the gas-phase abstraction MoO2F2 + SiH3 → MoO2F + SiH3F was studied in transition-state theory with Eckart tunneling on r2SCAN-D4//ωB97X-D3(BJ) (remark: not checked against measurements; a far lower saddle may exist; overstated, as the saddle lies below the reactants), where its log10 k_HPL at 100 °C (k in cm³/molecule/s) equals -12.9, its log10 k_HPL at 200 °C (k in cm³/molecule/s) equals -13.0, its log10 k_HPL at 300 °C (k in cm³/molecule/s) equals -13.1 and its log10 k_HPL at 400 °C (k in cm³/molecule/s) equals -13.1.
Within transition-state theory with Eckart tunneling on r2SCAN-D4//ωB97X-D3(BJ), the oxidative addition CuI(g) + NH3(g) → CuH(NH2)I(g) (remark: the same calculation in ωB97M-V missed its lab check on rates; needs a change of spin, so may be far slower; may be far slower at low pressure; the pair may be trapped as a complex; a path in another spin may be far faster) is found to have a log10 of the triplet-channel high-pressure limiting rate coefficient in cm³ molecule⁻¹ s⁻¹ at 100 °C of -39.6, a log10 of the triplet-channel high-pressure limiting rate coefficient in cm³ molecule⁻¹ s⁻¹ at 200 °C of -33.9, a log10 of the triplet-channel high-pressure limiting rate coefficient in cm³ molecule⁻¹ s⁻¹ at 300 °C of -30.0 and a log10 of the triplet-channel high-pressure limiting rate coefficient in cm³ molecule⁻¹ s⁻¹ at 400 °C of -27.2.
Within transition-state theory with Eckart tunneling on PW6B95-D3(BJ)//ωB97X-D3(BJ), the gas-phase reaction WCl5 + B(OH)(OSiH3)2 → W(OB(OSiH3)2)Cl4 + HCl (second reactant: a molecular model of boron's hydroxyl; surface modeled: silica) (remark: not checked against measurements; strong spin-orbit coupling is left out) is found to have a log10 k_HPL at 100 °C (k in cm³/molecule/s) of -17.9, a log10 k_HPL at 200 °C (k in cm³/molecule/s) of -17.4, a log10 k_HPL at 300 °C (k in cm³/molecule/s) of -17.1 and a log10 k_HPL at 400 °C (k in cm³/molecule/s) of -16.8.
Within transition-state theory with Eckart tunneling on r2SCAN-D4//ωB97X-D3(BJ), the gas-phase reaction Hf(CH3)2Cp2 + SiH(OSiH3)3 → Hf(Si(OSiH3)3)(CH3)2Cp + CpH (second reactant: a molecular model of a hydride; surface modeled: silica) (remark: not checked against measurements) is found to have a log10 k_HPL at 100 °C (k in cm³/molecule/s) of -49.0, a log10 k_HPL at 200 °C (k in cm³/molecule/s) of -42.4, a log10 k_HPL at 300 °C (k in cm³/molecule/s) of -38.1 and a log10 k_HPL at 400 °C (k in cm³/molecule/s) of -35.0.
Within transition-state theory with Eckart tunneling on CCSD(T)//ωB97X-D3(BJ), the oxidative addition PtCl2(CO)(g) + H2O(g) → PtH(OH)Cl2(CO)(g) (remark: the same calculation in ωB97M-V missed its lab check on rates; may be far slower at low pressure; the pair may be trapped as a complex; its basis overbinds saddles with such heavy atoms, so the barrier is probably too low) is found to have a log10 k_HPL at 100 °C (k in cm³/molecule/s) of -24.9, a log10 k_HPL at 200 °C (k in cm³/molecule/s) of -22.5, a log10 k_HPL at 300 °C (k in cm³/molecule/s) of -20.8 and a log10 k_HPL at 400 °C (k in cm³/molecule/s) of -19.6.
the gas-phase reaction Ru(dmbd)(CO)2 + Si(NH2)(OSiH3)3 → RuH(NHSi(OSiH3)3)(dmbd)(CO)2 (second reactant: a molecular model of an amino group on oxide; surface modeled: silicon oxynitride; dmbd: 2,3-dimethylbutadiene) was studied in transition-state theory with Eckart tunneling on PW6B95-D3(BJ)//ωB97X-D3(BJ) (remark: not checked against measurements), where its log10 k_HPL at 100 °C (k in cm³/molecule/s) equals -26.7, its log10 k_HPL at 200 °C (k in cm³/molecule/s) equals -24.9, its log10 k_HPL at 300 °C (k in cm³/molecule/s) equals -23.7 and its log10 k_HPL at 400 °C (k in cm³/molecule/s) equals -22.8.
the gas-phase ligand exchange Ru(C2H5)Cp(CO)2 + AlCl3 → Ru(C2H5)Cl(CO)2 + AlCpCl2 was studied in transition-state theory with Eckart tunneling on PBE0-D3(BJ)//ωB97X-D3(BJ) (remark: not checked against measurements; in ωB97M-V at 300 °C it's limited by the products' separation, so only an upper bound), where its log10 k_HPL at 100 °C (k in cm³/molecule/s) equals -27.5, its log10 k_HPL at 200 °C (k in cm³/molecule/s) equals -23.3, its log10 k_HPL at 300 °C (k in cm³/molecule/s) equals -20.6 and its log10 k_HPL at 400 °C (k in cm³/molecule/s) equals -19.0.
the gas-phase reaction MoOF4 + SiF(OH)(OSiH3)2 → Mo(OSiF(OSiH3)2)(OH)F4 (second reactant: a molecular model of a silanol beside a fluoride; surface modeled: silica) was studied in transition-state theory with Eckart tunneling on PW6B95-D3(BJ)//ωB97X-D3(BJ) (remark: not checked against measurements), where its log10 k_HPL at 100 °C (k in cm³/molecule/s) equals -27.8, its log10 k_HPL at 200 °C (k in cm³/molecule/s) equals -25.5, its log10 k_HPL at 300 °C (k in cm³/molecule/s) equals -24.0 and its log10 k_HPL at 400 °C (k in cm³/molecule/s) equals -22.9.
the gas-phase ligand exchange SiH2Cl2 + AlCl3 → SiHCl3 + AlHCl2 was studied in transition-state theory with Eckart tunneling on PW6B95-D3(BJ)//ωB97X-D3(BJ) (remark: not checked against measurements), where its log10 k_HPL at 100 °C (k in cm³/molecule/s) equals -23.2, its log10 k_HPL at 200 °C (k in cm³/molecule/s) equals -21.4, its log10 k_HPL at 300 °C (k in cm³/molecule/s) equals -20.3 and its log10 k_HPL at 400 °C (k in cm³/molecule/s) equals -19.5.
the reaction of MoCl4 with N2H4 to form Mo(NH2NH)Cl3 and HCl in the gas phase was studied in transition-state theory with Eckart tunneling on PBE0-D3(BJ)//ωB97X-D3(BJ) (remark: the same calculation in ωB97M-V missed its lab check on rates; overstated, as the saddle lies below the reactants), where its log10 k_HPL at 100 °C (k in cm³/molecule/s) equals -11.1, its log10 k_HPL at 200 °C (k in cm³/molecule/s) equals -11.7, its log10 k_HPL at 300 °C (k in cm³/molecule/s) equals -12.1 and its log10 k_HPL at 400 °C (k in cm³/molecule/s) equals -12.3.
Within transition-state theory with Eckart tunneling on PW6B95-D3(BJ)//ωB97X-D3(BJ), the gas-phase reaction HfCl4 + Si(OCH3)(OSiH3)3 → Hf(OSi(OSiH3)3)Cl3 + CH3Cl (second reactant: a molecular model of a methoxy group; surface modeled: silica) (remark: not checked against measurements; another of the model's groups binds in the highest saddle, which may lie too low) is found to have a log10 k_HPL at 100 °C (k in cm³/molecule/s) of -34.8, a log10 k_HPL at 200 °C (k in cm³/molecule/s) of -30.9, a log10 k_HPL at 300 °C (k in cm³/molecule/s) of -28.3 and a log10 k_HPL at 400 °C (k in cm³/molecule/s) of -26.5.
Within transition-state theory with Eckart tunneling on r2SCAN-D4//ωB97X-D3(BJ), the gas-phase reaction Al(CH3CH(CH3)O)(CH3)2 + Si(OCH3)(OSiH3)3 → Al(OSi(OSiH3)3)(CH3CH(CH3)O)(CH3) + C2H6 (second reactant: a molecular model of a methoxy group; surface modeled: silica) (remark: not checked against measurements) is found to have a log10 k_HPL at 100 °C (k in cm³/molecule/s) of -37.2, a log10 k_HPL at 200 °C (k in cm³/molecule/s) of -33.3, a log10 k_HPL at 300 °C (k in cm³/molecule/s) of -30.6 and a log10 k_HPL at 400 °C (k in cm³/molecule/s) of -28.7.
the reaction of MoO2F2 with HI to form MoO2FI and HF in the gas phase was studied in transition-state theory with Eckart tunneling on PW6B95-D3(BJ)//ωB97X-D3(BJ) (remark: the same calculation in ωB97M-V missed its lab check on rates), where its log10 k_HPL at 100 °C (k in cm³/molecule/s) equals -20.2, its log10 k_HPL at 200 °C (k in cm³/molecule/s) equals -18.8, its log10 k_HPL at 300 °C (k in cm³/molecule/s) equals -17.8 and its log10 k_HPL at 400 °C (k in cm³/molecule/s) equals -17.0.
Within transition-state theory with Eckart tunneling on PBE0-D3(BJ)//ωB97X-D3(BJ), the gas-phase formation of BCl2SiH3 and HCl from BCl3 and SiH4 by silylation (remark: not checked against measurements) is found to have a log10 k_HPL at 100 °C (k in cm³/molecule/s) of -35.0, a log10 k_HPL at 200 °C (k in cm³/molecule/s) of -30.2, a log10 k_HPL at 300 °C (k in cm³/molecule/s) of -27.0 and a log10 k_HPL at 400 °C (k in cm³/molecule/s) of -24.7.
Within transition-state theory with Eckart tunneling on ωB97M-V//ωB97X-D3(BJ), SiH2Cl2 + Zn(C2H5)2 → SiHCl2CH2CH3 + ZnH(C2H5) (gas-phase ligand exchange) (remark: not checked against measurements) is found to have a log10 k_HPL at 100 °C (k in cm³/molecule/s) of -30.1, a log10 k_HPL at 200 °C (k in cm³/molecule/s) of -27.0, a log10 k_HPL at 300 °C (k in cm³/molecule/s) of -25.0 and a log10 k_HPL at 400 °C (k in cm³/molecule/s) of -23.5.
the gas-phase reaction HfI4 + Si(NH2)(OSiH3)3 → Hf(NH2)I3 + SiI(OSiH3)3 (second reactant: a molecular model of an amino group on oxide; surface modeled: silicon oxynitride) was studied in transition-state theory with Eckart tunneling on r2SCAN-D4//ωB97X-D3(BJ) (remark: not checked against measurements; the pair has a much lower bound form, so the molecule may stay on the site instead; another of the model's groups binds in the highest saddle, which may lie too low), where its log10 k_HPL at 100 °C (k in cm³/molecule/s) equals -23.7, its log10 k_HPL at 200 °C (k in cm³/molecule/s) equals -22.5, its log10 k_HPL at 300 °C (k in cm³/molecule/s) equals -21.6 and its log10 k_HPL at 400 °C (k in cm³/molecule/s) equals -21.0.
Within transition-state theory with Eckart tunneling on CCSD(T)//ωB97X-D3(BJ), the gas-phase oxidative addition Ni(CO)3 + CH3OH → NiH(CH3O)(CO)3 (remark: the same calculation in ωB97M-V missed its lab check on rates; a large T1 diagnostic; a far lower saddle may exist; may be far slower at low pressure; its basis overbinds saddles with such heavy atoms, so the barrier is probably too low) is found to have a log10 k_HPL at 100 °C (k in cm³/molecule/s) of -34.3, a log10 k_HPL at 200 °C (k in cm³/molecule/s) of -29.9, a log10 k_HPL at 300 °C (k in cm³/molecule/s) of -27.0 and a log10 k_HPL at 400 °C (k in cm³/molecule/s) of -24.9.
the gas-phase reaction HF + Si(NH2)3 → H + SiF(NH2)3 (second reactant: a molecular model of a K centre, which is a threefold Si with an unpaired electron; surface modeled: silicon nitride) was studied in transition-state theory with Eckart tunneling on CCSD(T)//ωB97X-D3(BJ) (remark: not checked against measurements), where its log10 k_HPL at 100 °C (k in cm³/molecule/s) equals -20.9, its log10 k_HPL at 200 °C (k in cm³/molecule/s) equals -19.3, its log10 k_HPL at 300 °C (k in cm³/molecule/s) equals -18.2 and its log10 k_HPL at 400 °C (k in cm³/molecule/s) equals -17.4.
the vapor-phase conversion of MoOCl3 and CH3 into MoOCl2 and CH3Cl by an abstraction mechanism was studied in transition-state theory with Eckart tunneling on PBE0-D3(BJ)//ωB97X-D3(BJ) (remark: not checked against measurements), where its log10 k_HPL at 100 °C (k in cm³/molecule/s) equals -15.5, its log10 k_HPL at 200 °C (k in cm³/molecule/s) equals -15.0, its log10 k_HPL at 300 °C (k in cm³/molecule/s) equals -14.7 and its log10 k_HPL at 400 °C (k in cm³/molecule/s) equals -14.4.
Within transition-state theory with Eckart tunneling on ωB97M-V//ωB97X-D3(BJ), MoBr4 + Si2H6 → MoHBr3 + SiH3SiH2Br (gas-phase ligand exchange) (remark: not checked against measurements) is found to have a log10 k_HPL at 100 °C (k in cm³/molecule/s) of -27.2, a log10 k_HPL at 200 °C (k in cm³/molecule/s) of -24.4, a log10 k_HPL at 300 °C (k in cm³/molecule/s) of -22.5 and a log10 k_HPL at 400 °C (k in cm³/molecule/s) of -21.2.
Within transition-state theory with Eckart tunneling on r2SCAN-D4//ωB97X-D3(BJ), the gas-phase ligand exchange MoO2Cl2 + Al(N(CH3)2)3 → MoO2(N(CH3)2)Cl + Al(N(CH3)2)2Cl (remark: not checked against measurements; overstated, as the saddle lies below the reactants; the pair may be trapped as a complex) is found to have a log10 k_HPL at 100 °C (k in cm³/molecule/s) of -10.0, a log10 k_HPL at 200 °C (k in cm³/molecule/s) of -11.3, a log10 k_HPL at 300 °C (k in cm³/molecule/s) of -12.1 and a log10 k_HPL at 400 °C (k in cm³/molecule/s) of -12.7.
the gas-phase ligand exchange Ru(dmpd)2 + AlH3 → RuH(dmpd) + AlH2(dmpd) (dmpd: 2,4-dimethylpentadienyl) was studied in transition-state theory with Eckart tunneling on PBE0-D3(BJ)//ωB97X-D3(BJ) (remark: not checked against measurements; in ωB97M-V at 300 °C it's limited by the products' separation, so only an upper bound; one step's saddle wasn't found in DFT), where its log10 k_HPL at 100 °C (k in cm³/molecule/s) equals -29.1, its log10 k_HPL at 200 °C (k in cm³/molecule/s) equals -24.1, its log10 k_HPL at 300 °C (k in cm³/molecule/s) equals -20.8 and its log10 k_HPL at 400 °C (k in cm³/molecule/s) equals -18.5.
Within transition-state theory with Eckart tunneling on PW6B95-D3(BJ)//ωB97X-D3(BJ), the gas-phase silylation Cu(acac)2 + Si2H6 → Cu(SiH3)(acac) + SiH3OC(CH3)(CHC(CH3)(O)) (acac: acetylacetonate) (remark: not checked against measurements) is found to have a log10 k_HPL at 100 °C (k in cm³/molecule/s) of -30.6, a log10 k_HPL at 200 °C (k in cm³/molecule/s) of -27.2, a log10 k_HPL at 300 °C (k in cm³/molecule/s) of -24.9 and a log10 k_HPL at 400 °C (k in cm³/molecule/s) of -23.3.
the gas-phase ligand exchange WF6 + Al(CH3)3 → W(CH3)F5 + Al(CH3)2F was studied in transition-state theory with Eckart tunneling on PW6B95-D3(BJ)//ωB97X-D3(BJ) (remark: not checked against measurements), where its log10 k_HPL at 100 °C (k in cm³/molecule/s) equals -17.2, its log10 k_HPL at 200 °C (k in cm³/molecule/s) equals -16.6, its log10 k_HPL at 300 °C (k in cm³/molecule/s) equals -16.3 and its log10 k_HPL at 400 °C (k in cm³/molecule/s) equals -16.0.
the oxidative addition PtCl2(CO)(g) + H2(g) → PtH2Cl2(CO)(g) was studied in transition-state theory with Eckart tunneling on PBE0-D3(BJ)//ωB97X-D3(BJ) (remark: the same calculation in ωB97M-V missed its lab check on rates; overstated, as the saddle lies below the reactants; may be far slower at low pressure), where its log10 k_HPL at 100 °C (k in cm³/molecule/s) equals -11.5, its log10 k_HPL at 200 °C (k in cm³/molecule/s) equals -11.5, its log10 k_HPL at 300 °C (k in cm³/molecule/s) equals -11.4 and its log10 k_HPL at 400 °C (k in cm³/molecule/s) equals -11.4.
Within transition-state theory with Eckart tunneling on r2SCAN-D4//ωB97X-D3(BJ), the reaction of SiH(CH3)3 with CH3OH to form Si(CH3)3(OCH3) and H2 in the gas phase (remark: the same calculation in ωB97M-V missed its lab check on rates) is found to have a log10 k_HPL at 100 °C (k in cm³/molecule/s) of -32.1, a log10 k_HPL at 200 °C (k in cm³/molecule/s) of -28.3, a log10 k_HPL at 300 °C (k in cm³/molecule/s) of -25.8 and a log10 k_HPL at 400 °C (k in cm³/molecule/s) of -24.0.
the vapor-phase conversion of SiH2Cl2 and CF3 into SiHCl2 and CHF3 by an abstraction mechanism was studied in transition-state theory with Eckart tunneling on CCSD(T)//ωB97X-D3(BJ) (remark: this method's rates of abstraction were about tenfold off measurements), where its log10 k_HPL at 100 °C (k in cm³/molecule/s) equals -16.7, its log10 k_HPL at 200 °C (k in cm³/molecule/s) equals -16.0, its log10 k_HPL at 300 °C (k in cm³/molecule/s) equals -15.5 and its log10 k_HPL at 400 °C (k in cm³/molecule/s) equals -15.1.
Within transition-state theory with Eckart tunneling on PBE0-D3(BJ)//ωB97X-D3(BJ), the gas-phase reaction Hf(CH3O)3Cp + cyclo[OSiH2OSiH2OSiH2] → Hf(OSiH2OSiH2OSiH2OCH3)(CH3O)2Cp (second reactant: a molecular model of a siloxane ring of three Si; surface modeled: silica) (remark: not checked against measurements; overstated, as the saddle lies below the reactants) is found to have a log10 k_HPL at 100 °C (k in cm³/molecule/s) of -13.2, a log10 k_HPL at 200 °C (k in cm³/molecule/s) of -14.0, a log10 k_HPL at 300 °C (k in cm³/molecule/s) of -14.5 and a log10 k_HPL at 400 °C (k in cm³/molecule/s) of -14.7.
Within transition-state theory with Eckart tunneling on PBE0-D3(BJ)//ωB97X-D3(BJ), the gas-phase reaction Si(CH3)3(N(CH3)2) + Si(OH)3(Si(OH)3) → Si(CH3)3(Si(OH)3) + Si(OH)3(N(CH3)2) (second reactant: a molecular model of an oxygen vacancy, which is an Si-Si bond; surface modeled: silica) (remark: not checked against measurements; part of the path wasn't followed, so the barrier may be higher) is found to have a log10 k_HPL at 100 °C (k in cm³/molecule/s) of -33.5, a log10 k_HPL at 200 °C (k in cm³/molecule/s) of -30.3, a log10 k_HPL at 300 °C (k in cm³/molecule/s) of -28.2 and a log10 k_HPL at 400 °C (k in cm³/molecule/s) of -26.7.
Within transition-state theory with Eckart tunneling on PW6B95-D3(BJ)//ωB97X-D3(BJ), the gas-phase reaction Hf(CH3)2Cp2 + Si(OH)(NH2)3 → Hf(OSi(NH2)3)(CH3)2Cp + CpH (second reactant: a molecular model of a silanol on nitride; surface modeled: silicon nitride) (remark: not checked against measurements; part of the path wasn't followed, so the barrier may be higher) is found to have a log10 k_HPL at 100 °C (k in cm³/molecule/s) of -25.7, a log10 k_HPL at 200 °C (k in cm³/molecule/s) of -23.9, a log10 k_HPL at 300 °C (k in cm³/molecule/s) of -22.6 and a log10 k_HPL at 400 °C (k in cm³/molecule/s) of -21.7.
Within transition-state theory with Eckart tunneling on ωB97M-V//ωB97X-D3(BJ), the gas-phase silylation MoO2F2 + SiH2Cl2 → MoO2(SiHCl2)F + HF (remark: not checked against measurements) is found to have a log10 k_HPL at 100 °C (k in cm³/molecule/s) of -39.2, a log10 k_HPL at 200 °C (k in cm³/molecule/s) of -33.9, a log10 k_HPL at 300 °C (k in cm³/molecule/s) of -30.5 and a log10 k_HPL at 400 °C (k in cm³/molecule/s) of -28.0.
Within transition-state theory with Eckart tunneling on r2SCAN-D4//ωB97X-D3(BJ), the gas-phase reaction Ru(C2H5)Cp(CO) + SiH(OSiH3)3 → RuH(Si(OSiH3)3)(C2H5)Cp(CO) (second reactant: a molecular model of a hydride; surface modeled: silica) (remark: not checked against measurements) is found to have a log10 k_HPL at 100 °C (k in cm³/molecule/s) of -20.1, a log10 k_HPL at 200 °C (k in cm³/molecule/s) of -19.2, a log10 k_HPL at 300 °C (k in cm³/molecule/s) of -18.6 and a log10 k_HPL at 400 °C (k in cm³/molecule/s) of -18.1.